Calculated properties

GGA-PBEsol run on polar orthorhombic (Pca21) Hf0.5Zr0.5O2, (011) film at +3% biaxial strain, one quasi-random Hf16Zr16O64 cell, single domain, axis 1 the long one and 3 along the polarization as counted from fluorite (remark: not checked against measurements) finished: piezoelectric modulus e33 = -2.02 C/m², piezoelectric modulus e31 = -3.91 C/m², piezoelectric modulus e32 = -2.35 C/m², piezoelectric modulus e15 = -0.72 C/m², piezoelectric modulus e24 = 0.61 C/m²
transition-state theory on HSE06-D3(BJ)//r2SCAN+rVV10 run on amorphous HfO₂ surface with an OH density of 6.7 nm⁻², reaction O-H* + HfCp2Me2 → O-Hf(C5H5)Me2* + CpH (HfCp2Me2 = bis(cyclopentadienyl)dimethylhafnium) at a full inhibitor layer of aniline (bound by aniline + OH* → C6H6N* + H2O; 4.2 per nm²), less one molecule per cell,, 1.19 nm² slab cell, gas phase at 10 Pa (remark: not checked against measurements; a surface atom is drawn up, over an unknown barrier; an unconfirmed saddle; one patch of a glass that a learned potential made; with estimated vibrations) finished: log10 of the first-order rate constant for reaction of the adsorbed species, in s⁻¹, at 250 °C = -15.7
LAK on r2SCAN geometries run on a-InGaZnO₄ (cooling rate 3 K/ps), Ga atom (bonded to 4 O; 3.54 Å from the defect) at an O vacancy (charge 0; the missing O was bonded to 1 In, 1 Ga and 2 Zn; nearest metals Ga at 1.6 Å, Zn at 1.9 Å, Zn at 2.5 Å, In at 2.5 Å and Ga at 3.5 Å) (remark: such values missed their lab check; a learned potential made the glass) finished: C_Q (e²qQ/h) of ⁷¹Ga = 11.9 MHz
r2SCAN with half a core hole run on non-crystalline In–Ga–Zn oxide with [In]:[Ga]:[Zn] = 3:1:1, O atom (of a hydroxyl; neighbours In at 2.13 Å (which has 6 O), In at 2.18 Å (6 O), In at 2.25 Å (6 O); H at 0.975 Å; 0.98 Å from the defect) at interstitial H (charge +1; as a hydroxyl; nearest metals In at 2.4 Å, In at 2.5 Å, In at 2.6 Å, Ga at 3.1 Å and In at 3.1 Å), broadening width 1 eV, energies corrected to reproduce the experimental peak in ZnO (remark: not checked against measurements; a learned potential made the glass) finished: O K-edge absorption intensity at the top of peak 1 of 2 (as a cross section) = 1.28 Mb, maximum cross-section σ_max of O K-edge absorption peak 2 of 2 = 1.35 Mb
ωB97M-V//ωB97X-D3(BJ) run on gaseous InCl3(thf), name: trichloro(tetrahydrofuran)indium finished: indium 5s content of the orbital containing the added electron in the fragmented negative ion = 40 %, chlorine 3p content of the orbital containing the added electron in the fragmented negative ion = 32 %, indium 5p content of the orbital containing the added electron in the fragmented negative ion = 20 %, proportion of the fragmented anion's extra-electron orbital not accounted for by shells occupied in the isolated atoms = 6 %, r.m.s. radius of the captured electron's orbital in the anion after dissociation = 2.1 Å
r2SCAN+rVV10 run on Pca2_1 ZrO₂(111) ferroelectric capacitor with Mo(111) electrodes under short-circuit boundary conditions, single-domain ferroelectric 6 cation planes thick, misfit taken up by straining bcc Mo, abrupt interfaces, taking P = 0 for cubic fluorite (remark: this method missed its lab check; the electrode is strained by up to 6.8%; includes any change in the interface's bonding) finished: Δφ_Bn on switching P from pointing toward the electrode to pointing away from it = -0.35 eV, ferroelectric modulation of the electron barrier height after scaling to a thick film (polarisation away from minus towards the electrode) = -0.29 eV, λ_eff of the electrode/film interface = -0.040 Å
r2SCAN on HSE06 geometries run on rutile SnO2 [P42/mnm], Fe on Sn's site, charge 0, spin 2, about D2h symmetry, nucleus: O with 3 Sn at 2.05 to 2.07 Å, 3.79 Å from the atom with the most spin, mean of 4 alike (remark: in a test radical the isotropic part was over 25% off the all-electron value) finished: ¹⁷O isotropic hyperfine coupling constant = -0.97 MHz, A_dip(¹⁷O) (A∥ = A_iso + 2A_dip) = -0.34 MHz
scalar-relativistic r2SCAN run on Cd + Te system (two neutral atoms in free space), Te → Cd (at rest), vs. E_lab, classical scattering on the repulsive part of V(r), lowest state found (remark: not checked against measurements) finished: nuclear stopping cross section per target atom at a projectile energy of 214 eV = 577 eV Å², nuclear stopping cross section per target atom at a projectile energy of 641 eV = 1140 eV Å², nuclear stopping cross section per target atom at a projectile energy of 2135 eV = 2170 eV Å², nuclear stopping cross section per target atom at a projectile energy of 6405 eV = 3530 eV Å²
ωB97M-V//ωB97X-D3(BJ) run on the gas-phase dissociation AlH2(OEt)⁻ → AlH2⁻ + OEt (remark: not checked against measurements; a structure keeps a stray imaginary mode) finished: dissociation energy D_0 = 3.86 eV
HSE06 (partly with r2SCAN force constants) + T-matrix and Boltzmann transport run on diamond cubic elemental silicon [Fd3̄m], substitutional manganese (Mn_Si), neutral defect with 3 unpaired electrons, concentration 1 × 10²⁰ cm⁻³ (remark: the same calculation in r2SCAN missed its lab check; leaves out scattering by the defect's spin or reorientation; rough, as its electronic state depends on the k-points) finished: average inverse relaxation time for phonon-defect scattering at 1 THz (mass term only) = 0.025 ns⁻¹, average inverse relaxation time for phonon-defect scattering at 1.5 THz (mass term only) = 0.14 ns⁻¹, average inverse relaxation time for phonon-defect scattering at 2 THz (mass term only) = 0.56 ns⁻¹, average inverse relaxation time for phonon-defect scattering at 3 THz (mass term only) = 7.3 ns⁻¹, average inverse relaxation time for phonon-defect scattering at 4 THz (mass term only) = 39 ns⁻¹, average inverse relaxation time for phonon-defect scattering at 6 THz (mass term only) = 23 ns⁻¹
PBEsol ΔSCF on r2SCAN+rVV10 geometries run on bare CoSi₂(111) slab whose topmost trilayer is Si–Co–Si, N atom (in C4H12NSi; bonded to 2 C and Si, and to Si of the surface) of reacted SiH3(NEt2) (split into C4H12NSi (on Co and Si) and H (on Co and Si)), adsorbed at a surface density of 0.91 × 10¹⁴ per cm² (remark: not checked against measurements; other products may be lower) finished: core-level N 1s binding-energy shift (relative to N bonded to 2 C and Si in gaseous SiH3(NEt2), after adding the adsorbate-free surface's work function) = 0.33 eV
HISS run on H interstitial near the amorphous Al₂O₃/amorphous In₃GaZn₂O₈ interface, depth of 2.8 Å in amorphous In₃GaZn₂O₈ from interface 1, 1 O neighbor(s) in charge state +1, 1 In and 1 Zn neighbor(s) in charge state -1 (remark: one site in one model; a metastable level in HSE06; the same calculation in HSE06 missed its lab check) finished: Fermi level above the amorphous In₃GaZn₂O₈ VBM at which charge states 0 and -1 have equal formation energy = 1.74 eV
transition-state theory on ωB97M-V//r2SCAN+rVV10 run on β-Si₃N₄(0001) surface with OH and NH densities of 6.0 and 6.0 nm⁻², respectively, tetrakis(dimethylamido)hafnium adsorbed, A = 1.50 nm² per cell (remark: not checked against measurements; the slab has a lower form) finished: Arrhenius E_a for molecular desorption at 250 °C = 0.96 eV, log10 k_des (k_des in s⁻¹) for desorption of the intact molecule at 150 °C = 9.2, log10 k_des (k_des in s⁻¹) for desorption of the intact molecule at 250 °C = 11.4, log10 k_des (k_des in s⁻¹) for desorption of the intact molecule at 350 °C = 12.8
r2SCAN ΔSCF on r2SCAN+rVV10 geometries run on (101) face of alpha-cristobalite SiO₂ carrying 4.9 hydroxyls per square nanometre as single silanols, O atom (in H5HfO3Si; bonded to Si and Hf) of the adsorbed product of the step Hf-O-H* + SiH3(NiPr2) → Hf-O-SiH3* + HNiPr2 (earlier: HfCl4 binds at O-H and loses Cl as HCl, then H2O replaces the grafted group's Cl with OH, releasing HCl (three times)), adsorbed at a surface density of 0.61 × 10¹⁴ per cm² (remark: its lab check passed, but had no case like this; the product may have lower forms) finished: O 1s binding energy (referenced to the vacuum level of the adsorbate-free surface, calibrated to one measured line) = 537.13 eV, binding energy offset of the oxygen 1s photoemission peak from the substrate's own peak = -0.84 eV, initial-state contribution to the O 1s core-level shift relative to the substrate peak = -0.49 eV, screening component of the substrate-referenced oxygen 1s binding-energy shift = -0.35 eV
r2SCAN + T-matrix and Boltzmann transport run on 4H-SiC [P63mc], La on C's site, 4H polytype, hexagonal (h) C site, charge -1, La relaxed off the site, no free-carrier scattering, 1e20 defects/cm³ (remark: this method missed its lab check on dopants that give free carriers; the defect's scattering is probably a little low) finished: average inverse relaxation time for phonon-defect scattering at 2 THz (force-constant change ΔK only) = 0.42 ns⁻¹, average inverse relaxation time for phonon-defect scattering at 3 THz (force-constant change ΔK only) = 2.5 ns⁻¹, average inverse relaxation time for phonon-defect scattering at 4 THz (force-constant change ΔK only) = 10 ns⁻¹, average inverse relaxation time for phonon-defect scattering at 6 THz (force-constant change ΔK only) = 110 ns⁻¹, average inverse relaxation time for phonon-defect scattering at 8 THz (force-constant change ΔK only) = 240 ns⁻¹, average inverse relaxation time for phonon-defect scattering at 12 THz (force-constant change ΔK only) = 180 ns⁻¹
LDA on r2SCAN+rVV10 geometries run on 180° domain wall of (100) orientation in Hf₀.₅Zr₀.₅O₂ in its polar orthorhombic Pca2_1 structure, with the tetragonal pattern kept and the polar layers in register, cations ordered in planes that alternate along a (remark: not checked against measurements) finished: domain-wall energy = 239.6 mJ/m², barrier for rigid one-step wall motion, O staying in its cation tetrahedron = 106.9 mJ/m²
r2SCAN+rVV10 run on GaCl₃ on the bare RuAl(110) surface, coverage 1.00 per nm², reacted: split into GaCl (on Ru) and 2 × Cl (on Al and Ru), 2 Ga-Cl bonds opened finished: nonlocal dispersion contribution to the adsorption energy = -0.53 eV
r2SCAN+rVV10 run on hydroxylated bixbyite-phase In₂O₃(111) with 3.4 × 10¹⁴ bridging OH per cm², band of the O-H stretch of weakly hydrogen-bonded OH bonded to three In (the higher in wavenumber of 2 such; one mode per cell) at the reacting site after the step O-H* + HfCl4 → O-HfCl3* + HCl, in-plane cell area of 1.8 nm² (remark: not checked against measurements; the product may have lower forms) finished: I_IR per cell (E ⊥ surface) = 87 km/mol
r2SCAN+rVV10 run on Mo(110), with half a layer of O in threefold hollows (2×1), after adsorbing 14.3 F per nm², 1.12 nm² cell (remark: a rebuilt layer, which a real surface needn't reach; from a provisional projection) finished: mean ICOHP of the intact back bonds to Mo, O before the modification (surface Mo bonded to 2 F of the added atoms) = -2.18 eV, mean ICOHP of the intact back bonds to Mo, O after the modification (surface Mo bonded to 2 F of the added atoms) = -1.98 eV
ωB97X-D3(BJ) run on gaseous thiophene⁺, doublet, cation of: thiophene finished: r(C–H) = 1.082 Å, minimum C-C bond length = 1.370 Å, longest C–C bond distance = 1.420 Å, r(C–S) = 1.705 Å
PBEsol + defect scattering theory run on hexagonal NbSi₂ (niobium disilicide) [P6₂22] (remark: not checked against measurements; this defect holds the excess only above a site fraction of about 4e-16 at 400 °C) finished: residual resistivity per at.% excess Nb in the dilute limit, with Nb_Si antisite defects = 58.3 uOhm cm
r2SCAN+rVV10//rev-vdW-DF2 run on cyclo[CH(O)CH₂CHCHCHCH₂CH₂CH]* + * → cyclo[CH₂CH₂CHCHCH₂CHCHCH]* + O* over Cu(111) (remark: not checked against measurements) finished: reaction energy for separately adsorbed reactants and products = -0.06 eV
DD-RSH-CAM run on zinc-blende InAs [F-43m], interstitial N (remark: a lower state may be missing; unreliable, as a larger cell changes the relaxation energy greatly; this method missed its lab check on levels) finished: reorganisation energy λ for hole capture by a centre of charge 0 = 0.31 eV, mean phonon energy E_ph for capture of a hole by the 0 charge state = 23 meV
r2SCAN+rVV10 run on yttrium-substituted HfO₂ in the ferroelectric o-phase (Pca21) with a cation doping level of 12.5%, a compensating vacancy concentration of 3.12% of O sites and sequential dopant filling of adjacent (001) cation layers, Hf₂₈Y₄O₆₂ supercell, cell shape and volume relaxed to zero stress (remark: a more distorted form of the stress-free polar phase is lower) finished: ρ = 9.746 g/cc, effective polar vibrational mode frequency = 299 1/cm
binary-encounter-Bethe (BEB) theory on Hartree-Fock orbitals with an ωB97M-V threshold run on gaseous RuOCl3, name: trichlorooxoruthenium (remark: not checked against measurements; Hartree-Fock's electronic state may differ from DFT's) finished: electron-impact TICS at 12 eV = 0.0968 Å², electron-impact TICS at 15 eV = 1.15 Å², electron-impact TICS at 20 eV = 4.18 Å², electron-impact TICS at 30 eV = 8.65 Å², electron-impact TICS at 50 eV = 12.6 Å², electron-impact TICS at 70 eV = 13.6 Å²
RPBE run on lone Al ad-atom on Pt(111) (remark: the same calculation in r2SCAN+rVV10 missed its lab check on barriers) finished: lowest hopping diffusion barrier = 0.229 eV
CCSD(T)//ωB97X-D3(BJ) run on gas-phase dissociation BiPh → Bi + Ph (remark: not checked against measurements) finished: BDE(0 K) = 2.17 eV
r2SCAN+rVV10//rev-vdW-DF2 run on reaction Al(CH3CH(CH2)CH3)3F* → Al(CH3CH(CH2)CH3)2F* + CH3CH(CH2)CH3* on Al-terminated γ-TiAl(110) (remark: this method puts whole depositions too far uphill; the slab's lower magnetic state isn't used) finished: reaction energy for separately adsorbed reactants and products = -0.20 eV
rev-vdW-DF2//r2SCAN+rVV10 run on hydroxylated (0001) slab of hexagonal La₂O₃ bearing 10.0 OH per square nanometer of surface, reaction O-H* + Hf(NEtMe)4 → O-Hf(NEtMe)3* + HNEtMe (first ligand exchange), A = 1.20 nm² per surface cell (remark: not checked against measurements) finished: adsorption energy of the reactant before it reacts (negative values mean binding) = -1.51 eV, reaction energy with both reactants and products at infinite separation = -2.05 eV, energy of the separated products relative to the separated reactants, at the best site found = -2.24 eV, energy of the adsorbed products relative to the separated reactants, before desorption = -2.39 eV, desorption energy E_des (gaseous product) = 0.34 eV
HISS run on monoclinic ordered Hf₀.₅Zr₀.₅O₂ [Pc], platinum substituting for hafnium (Pt_Hf), spin magnetic moments of 1 and 0 μB in charge states +1 and 0, respectively finished: generalised configuration coordinate offset ΔQ between the +1 and 0 charge states = 3.01 amu^½ Å, maximum atomic displacement between charge states +1 and 0 = 0.19 Å
optB88-vdW//rev-vdW-DF2 run on *CH₂C(O)O → *CHC(O)O + *H over Ru(101̄1) (remark: the same calculation in rev-vdW-DF2 missed its lab check) finished: E_TS − E_IS, with the adsorbed reactant as initial state = 0.75 eV
r²SCAN run on ZrIn3 [I4/mmm], r2SCAN structure finished: specific Sharvin conductance, (001) plane = 0.239 ×10¹⁵ S/m², specific Sharvin conductance, (100) plane = 0.375 ×10¹⁵ S/m², specific Sharvin conductance, (110) plane = 0.380 ×10¹⁵ S/m², specific Sharvin conductance, (101) plane = 0.371 ×10¹⁵ S/m², specific Sharvin conductance, (111) plane = 0.377 ×10¹⁵ S/m²